DFT results

Within r²SCAN, V2CS in P63/mmc is found to have a DOS near EF (about ±0.4 eV) of 0.683 states/eV per atom.
AsBaFHg(1 0 0) surface in P4/nmm, tetragonal (4.4 Å thin film) was studied in SevenNet-0 (machine-learned potential), where its surface formation energy equals 0.32 J m-2.
Within GGA-PBEsol, a neutral vacant Ga site in AlAu₂GaY in P4/nmm, tetragonal (30-site supercell, all Δμ = 0 relative to the elemental phases) is found to have an energy of formation of 1.50 eV.
Within r2SCAN+D3(BJ)-ATM, a Ge atom occupying an Al lattice site (site 2 of 3) in Al₃As₄In₄P₃ in Cm, monoclinic (1/9 substitution) (remark: doubtful) is found to have a net spin magnetic moment per cell of 0.333 μ_B and a largest local spin magnetic moment μ_spin of 0.049 μ_B.
Within MS0, a (010) surface slab of AlIrLa (film thickness ~8 Å, plane indexed on the ordered lattice) is found to have an E_vac − EF of 3.06 eV.
GaGeRu₄Zn₂ in P4/mmm, tetragonal was studied in rev-vdW-DF2, where its DOS near EF (about ±0.4 eV) equals 1.008 states/eV per atom.
Within HSE06, Cd2MnSbO6 in C2/m (remark: not the ground state) is found to have a calculated largest eigenvalue gap in the neighborhood of the Fermi level of 2.740 eV, a calculated HOMO-LUMO energy gap ΔEHL of 2.740 eV and a largest local spin magnetic moment μ_spin of 3.515 μ_B.
Within BEEF-vdW, the neutral Pd self-interstitial in Pd₂Sc₃Zn₃ in P-62m, hexagonal (24-site supercell, all Δμ = 0 relative to the elemental phases) (remark: doubtful: it includes the strain energy of another functional's geometry) is found to have an energy of formation of -1.05 eV.